Calculated properties

1. H2Na2Ni3O10P2 (C2/m): r2SCAN+U max. phonon frequency 3550 cm^-1, highest Γ-point LO phonon wavenumber 3549 cm^-1, centroid of the phonon DOS 560 cm^-1, T_D derived from the average phonon frequency 1074 K, largest gap in the phonon spectrum 2332 cm^-1, zero-point energy (ZPE) 104.1 meV atom⁻¹
2. Si-wadeite (potassium tetrasilicate): r2SCAN max. phonon frequency 1205 cm^-1, centroid of the phonon DOS 491 cm^-1, T_D derived from the average phonon frequency 942 K, largest gap in the phonon spectrum 149 cm^-1, zero-point energy (ZPE) 91.3 meV atom⁻¹, c_V(298 K) 0.723 J/g·K